DFT results

With transition-state theory on rev-vdW-DF2//r²SCAN+rVV10, we obtain for the reaction CH3O3S* → CH3O2S* + O* at a full inhibitor layer of methanesulfonic acid (bound by MeSO3H → CH3SO3* + ½ H2; 5.4 per nm²) on clean (111) surface of copper (1.48 nm² cell) (remark: r2SCAN+rVV10 missed its lab check on layers' densities and losses; faster ways of decomposing weren't searched; other bonds change too; the initial surface has a lower form; the product can fall back, so it assumes a further step that takes 1 s; the products may lie far above their lowest places) a log10 of the net rate per site in s⁻¹ at 150 °C, for this reaction in the absence of competing ones of -8.3, a log10 of the net rate per site in s⁻¹ at 250 °C, for this reaction in the absence of competing ones of -6.7, a log10 of the net rate per site in s⁻¹ at 350 °C, for this reaction in the absence of competing ones of -5.6 and a log10 of the net rate per site in s⁻¹ at 450 °C, for this reaction in the absence of competing ones of -4.8.

Calculations on the reaction [C7H17NO2Si]H* + Ru(EtCp)2 → [C7H17NO2Si]Ru(EtCp)* + EtCpH (Ru(EtCp)2 = bis(ethylcyclopentadienyl)ruthenium) at a full inhibitor layer of (3-aminopropyl)triethoxysilane (bound by APTES + H* → SiC7H18NO2* + C2H6O; 1.4 per nm²) on a-SiO2 (4.1 OH/nm²) (1.45 nm² cell, gas at 10 Pa) with transition-state theory on rev-vdW-DF2//r²SCAN+rVV10 (remark: not checked against measurements; an unconfirmed saddle; one patch of a glass that a learned potential made; the separated products may be too high; the slab has a lower form; with estimated vibrations) yield a log10 of the net rate per site in s⁻¹ at 150 °C, for this reaction in the absence of competing ones of -27.4, a log10 of the net rate per site in s⁻¹ at 250 °C, for this reaction in the absence of competing ones of -21.9 and a log10 of the net rate per site in s⁻¹ at 350 °C, for this reaction in the absence of competing ones of -18.2.

With transition-state theory on HSE06-D3(BJ)//r²SCAN+rVV10, we obtain for the reaction GeH4 → GeH3* + H* on Si(100)-p(2×2) (bare surface, buckled dimers) (1.18 nm² cell, gas at 10 Pa) (remark: r2SCAN+rVV10 missed its lab check on sticking probabilities; a lower path may exist) a log10 of the net rate per site in s⁻¹ at 150 °C, for this reaction in the absence of competing ones of 3.6, a log10 of the net rate per site in s⁻¹ at 250 °C, for this reaction in the absence of competing ones of 3.2, a log10 of the net rate per site in s⁻¹ at 350 °C, for this reaction in the absence of competing ones of 3.0 and a log10 of the net rate per site in s⁻¹ at 450 °C, for this reaction in the absence of competing ones of 2.9.

Calculations on the reaction C6H18NSi2* + H2O → SiMe3(NHSiMe3) + OH* at a full inhibitor layer of hexamethyldisilazane (bound by SiMe3(NHSiMe3) → Si2C6H18N* + ½ H2; 1.9 per nm²) on clean (0001) surface of ruthenium (1.57 nm² cell, gas at 10 Pa) with transition-state theory on r²SCAN+rVV10 (remark: this method missed its lab check on layers' densities and losses; the loss may only thin the layer) yield a log10 of the net rate per site in s⁻¹ at 150 °C, for this reaction in the absence of competing ones of -2.7, a log10 of the net rate per site in s⁻¹ at 250 °C, for this reaction in the absence of competing ones of -0.5, a log10 of the net rate per site in s⁻¹ at 350 °C, for this reaction in the absence of competing ones of -0.2 and a log10 of the net rate per site in s⁻¹ at 450 °C, for this reaction in the absence of competing ones of 0.0.

Calculations on the reaction N-H* + HfCpCl3 → N-Hf(C5H5)Cl2* + HCl (HfCpCl3 = trichloro(cyclopentadienyl)hafnium) at a full inhibitor layer of acetic acid (bound by AcOH + NH2* → C2H3O2* + NH3; 4.3 per nm²) on amorphous Si3N4 film surface with NH2 and NH site densities of 4.3 and 4.3 nm⁻², respectively (1.16 nm² cell, gas at 10 Pa) with transition-state theory on optB88-vdW//r²SCAN+rVV10 (remark: not checked against measurements; its edge-sharing tetrahedra may be unusually reactive; one patch of a glass that a learned potential made; the slab has a lower form; with estimated vibrations) yield a log10 of the net rate per site in s⁻¹ at 150 °C, for this reaction in the absence of competing ones of -11.7, a log10 of the net rate per site in s⁻¹ at 250 °C, for this reaction in the absence of competing ones of -10.2 and a log10 of the net rate per site in s⁻¹ at 350 °C, for this reaction in the absence of competing ones of -9.1.

With transition-state theory on rev-vdW-DF2//r²SCAN+rVV10, we obtain for the reaction AlMe3 → C3H8Al* + H* (by C-H scission; AlMe3 = trimethylaluminium) at a full inhibitor layer of acetic acid (bound by AcOH → C2H3O2* + ½ H2; 7.4 per nm²) on clean (110) surface of tungsten (1.48 nm² cell, gas at 10 Pa) (remark: not checked against measurements; assumes that the H is carried off; the inhibitors move aside, over an unknown barrier; with estimated vibrations) a log10 of the net rate per site in s⁻¹ at 150 °C, for this reaction in the absence of competing ones of -33.3, a log10 of the net rate per site in s⁻¹ at 250 °C, for this reaction in the absence of competing ones of -27.3 and a log10 of the net rate per site in s⁻¹ at 350 °C, for this reaction in the absence of competing ones of -23.2.

With transition-state theory on r²SCAN+rVV10, we obtain for the reaction Mo(cht)(CO)3 → Mo(cht)(CO)2* + CO (Mo(cht)(CO)3 = tricarbonyl(cycloheptatriene)molybdenum) on a-Ta2O5 (4.7 OH/nm²) (1.27 nm² cell, gas at 10 Pa) (remark: this method missed its lab check on sticking probabilities; one patch of a glass that a learned potential made; other bonds change too; the slab has a lower form) a log10 of the net rate per site in s⁻¹ at 150 °C, for this reaction in the absence of competing ones of -6.3, a log10 of the net rate per site in s⁻¹ at 250 °C, for this reaction in the absence of competing ones of -4.8, a log10 of the net rate per site in s⁻¹ at 350 °C, for this reaction in the absence of competing ones of -4.5 and a log10 of the net rate per site in s⁻¹ at 450 °C, for this reaction in the absence of competing ones of -4.2.

Calculations on the reaction O-[C2H6ClSi]* + MoCl5 → O-MoCl4* + [C2H6ClSi]Cl at a full inhibitor layer of dichlorodimethylsilane (bound by SiMe2Cl2 + H* → SiC2H6Cl* + HCl; 3.6 per nm²), less one molecule per cell, on amorphous Al2O3 with 7.2 OH per nm² (1.11 nm² cell, gas at 10 Pa) with transition-state theory on r²SCAN+rVV10 (remark: not checked against measurements; an unconfirmed saddle; one patch of a glass that a learned potential made; the separated products may be too high; the slab has a lower form; with estimated vibrations) yield a log10 of the net rate per site in s⁻¹ at 250 °C, for this reaction in the absence of competing ones of -9.7, a log10 of the net rate per site in s⁻¹ at 400 °C, for this reaction in the absence of competing ones of -8.1 and a log10 of the net rate per site in s⁻¹ at 550 °C, for this reaction in the absence of competing ones of -7.0.

Calculations on the reaction Hf(OtBu)4 → Hf(OtBu)3* + OtBu* (with further changes of bonds; Hf(OtBu)4 = tetrakis(tert-butoxo)hafnium) on Cu2O(100) slab with 5.6 bridge-bonded OH per nm² (native Cu oxide model) (1.43 nm² cell, gas at 10 Pa) with transition-state theory on rev-vdW-DF2//r²SCAN+rVV10 (remark: this method missed its lab check on sticking probabilities; crowded by its periodic images; includes a rearrangement of the surface; other bonds change too; the product can fall back, so it assumes a further step that takes 1 s; with estimated vibrations) yield a log10 of the net rate per site in s⁻¹ at 150 °C, for this reaction in the absence of competing ones of -7.5, a log10 of the net rate per site in s⁻¹ at 250 °C, for this reaction in the absence of competing ones of -9.7, a log10 of the net rate per site in s⁻¹ at 350 °C, for this reaction in the absence of competing ones of -11.2 and a log10 of the net rate per site in s⁻¹ at 450 °C, for this reaction in the absence of competing ones of -12.3.

With transition-state theory on r²SCAN+rVV10, we obtain for the reaction Hf(NMe2)4 → Hf(NMe2)3* + NMe2* (with further changes of bonds; Hf(NMe2)4 = tetrakis(dimethylamido)hafnium) on hydroxylated w-ZnO(0001) with 5.6 bridging OH nm⁻² (1.08 nm² cell, gas at 10 Pa) (remark: this method missed its lab check on sticking probabilities; crowded by its periodic images; includes a rearrangement of the surface; other bonds change too; the polar slab has an unscreened field; the saddle may be that of another motion; with estimated vibrations) a log10 of the net rate per site in s⁻¹ at 150 °C, for this reaction in the absence of competing ones of 4.1, a log10 of the net rate per site in s⁻¹ at 250 °C, for this reaction in the absence of competing ones of 4.1, a log10 of the net rate per site in s⁻¹ at 350 °C, for this reaction in the absence of competing ones of 4.0 and a log10 of the net rate per site in s⁻¹ at 450 °C, for this reaction in the absence of competing ones of 3.8.

With transition-state theory on rev-vdW-DF2//r²SCAN+rVV10, we obtain for the reaction InCp → C5H4In* + H* (by C-H scission, on the surface's metal atoms; InCp = (cyclopentadienyl)indium) on bare TiN(100) (1.16 nm² cell, gas at 10 Pa) (remark: this method missed its lab check on sticking probabilities; assumes that the H is carried off; its electronic state is in doubt; with estimated vibrations) a log10 of the net rate per site in s⁻¹ at 150 °C, for this reaction in the absence of competing ones of -11.4, a log10 of the net rate per site in s⁻¹ at 250 °C, for this reaction in the absence of competing ones of -9.2, a log10 of the net rate per site in s⁻¹ at 350 °C, for this reaction in the absence of competing ones of -7.6 and a log10 of the net rate per site in s⁻¹ at 450 °C, for this reaction in the absence of competing ones of -6.5.

With transition-state theory on r²SCAN+rVV10, we obtain for the reaction OH* + BuSH → SBu* + H2O (BuSH = butanethiol) on hydroxylated rutile SnO2(110), with 4.7 terminal OH and 4.7 bridging OH per nm² (1.29 nm² cell, gas at 10 Pa) (remark: this method missed its lab check on sticking probabilities; sensitive to the slab's thickness) a log10 of the net rate per site in s⁻¹ at 150 °C, for this reaction in the absence of competing ones of -9.4, a log10 of the net rate per site in s⁻¹ at 250 °C, for this reaction in the absence of competing ones of -7.9, a log10 of the net rate per site in s⁻¹ at 350 °C, for this reaction in the absence of competing ones of -6.9 and a log10 of the net rate per site in s⁻¹ at 450 °C, for this reaction in the absence of competing ones of -6.1.

Calculations on the reaction C4H12NSi* + H2O → C4H13NOSi + H* at a full inhibitor layer of bis(dimethylamino)dimethylsilane (bound by SiMe2(NMe2)2 + H* → SiC4H12N* + C2H7N; 1.7 per nm²) on a-HfO2 (6.7 OH/nm²) (1.19 nm² cell, gas at 10 Pa) with transition-state theory on rev-vdW-DF2//r²SCAN+rVV10 (remark: r2SCAN+rVV10 missed its lab check on layers' densities and losses; one patch of a glass that a learned potential made; the saddle covers only part of the step; with estimated vibrations) yield a log10 of the net rate per site in s⁻¹ at 150 °C, for this reaction in the absence of competing ones of -10.7, a log10 of the net rate per site in s⁻¹ at 250 °C, for this reaction in the absence of competing ones of -8.5, a log10 of the net rate per site in s⁻¹ at 350 °C, for this reaction in the absence of competing ones of -7.0 and a log10 of the net rate per site in s⁻¹ at 450 °C, for this reaction in the absence of competing ones of -5.9.

Calculations on the reaction Ge-H* + aniline → Ge-NHPh* + H2 on Si0.5Ge0.5(100), with OH on each dimer's Si and H on its Ge, on alternate sides of the row (1.22 nm² cell, gas at 10 Pa) with transition-state theory on HSE06-D3(BJ)//r²SCAN+rVV10 (remark: r2SCAN+rVV10 missed its lab check on sticking probabilities; one random arrangement of the alloy; with estimated vibrations) yield a log10 of the net rate per site in s⁻¹ at 150 °C, for this reaction in the absence of competing ones of -12.7, a log10 of the net rate per site in s⁻¹ at 250 °C, for this reaction in the absence of competing ones of -10.6, a log10 of the net rate per site in s⁻¹ at 350 °C, for this reaction in the absence of competing ones of -9.1 and a log10 of the net rate per site in s⁻¹ at 450 °C, for this reaction in the absence of competing ones of -8.0.

Calculations on the reaction [C6H5N]H* + SiH2(NEt2)2 → [C6H5N]SiH2(NEt2)* + HNEt2 (SiH2(NEt2)2 = bis(diethylamino)silane) at a full inhibitor layer of aniline (bound by aniline → C6H6N* + ½ H2; 2.6 per nm²) on clean (110) surface of molybdenum (1.54 nm² cell, gas at 10 Pa) with transition-state theory on rev-vdW-DF2//r²SCAN+rVV10 (remark: not checked against measurements; an unconfirmed saddle; with estimated vibrations) yield a log10 of the net rate per site in s⁻¹ at 150 °C, for this reaction in the absence of competing ones of -14.9, a log10 of the net rate per site in s⁻¹ at 250 °C, for this reaction in the absence of competing ones of -12.7 and a log10 of the net rate per site in s⁻¹ at 350 °C, for this reaction in the absence of competing ones of -11.2.

Calculations on the reaction aniline → NHPh* + H* (by N-H scission) on native oxide of tungsten, modeled as amorphous WO3 with 4.1 OH per nm² (1.46 nm² cell, gas at 10 Pa) with transition-state theory on HSE06-D3(BJ)//r²SCAN+rVV10 (remark: r2SCAN+rVV10 missed its lab check on sticking probabilities; one patch of a glass that a learned potential made; the product can fall back, so it assumes a further step that takes 1 s; with estimated vibrations) yield a log10 of the net rate per site in s⁻¹ at 150 °C, for this reaction in the absence of competing ones of -9.1, a log10 of the net rate per site in s⁻¹ at 250 °C, for this reaction in the absence of competing ones of -9.9, a log10 of the net rate per site in s⁻¹ at 350 °C, for this reaction in the absence of competing ones of -10.5 and a log10 of the net rate per site in s⁻¹ at 450 °C, for this reaction in the absence of competing ones of -10.9.

Calculations on the reaction O-H* + Ru(chd)(CO)3 → O-Ru(CO)3(chd·H)* (Ru(chd)(CO)3 = tricarbonyl(1,3-cyclohexadiene)ruthenium) on a-TiO2 (4.1 OH/nm²) (1.46 nm² cell, gas at 10 Pa) with transition-state theory on optB88-vdW//r²SCAN+rVV10 (remark: r2SCAN+rVV10 missed its lab check on sticking probabilities; one patch of a glass that a learned potential made; the product can fall back, so it assumes a further step that takes 1 s) yield a log10 of the net rate per site in s⁻¹ at 150 °C, for this reaction in the absence of competing ones of -2.8, a log10 of the net rate per site in s⁻¹ at 250 °C, for this reaction in the absence of competing ones of -5.2, a log10 of the net rate per site in s⁻¹ at 350 °C, for this reaction in the absence of competing ones of -6.9 and a log10 of the net rate per site in s⁻¹ at 450 °C, for this reaction in the absence of competing ones of -8.1.